- Al4P3As (#38): DFT (PBEsol) electron band mass 0.30 m0
- SnGe3TeSe3 (Pm), +2.4% biaxial strain in the (001) plane: DFT-LDA electron band mass 0.23 m0
- B2PN (#115): r2SCAN meta-GGA electron band mass 0.31 m0
- wurtzite H4NF: r2SCAN meta-GGA electron band mass 0.63 m0
- Y2GaAl2N5 (#160): DFT-LDA electron band mass 0.24 m0
- NaLi2F3 (P2/m), +1% biaxial strain in the (010) plane, other dimensions held: DFT (PBE) electron band mass 0.72 m0
- Mg4ZrTiO8 (#12): WC (remark: doubtful) electron band mass 1.67 m0
- TaVO5 (#6), at a pressure of 6 GPa: DFT-LDA electron band mass 1.09 m0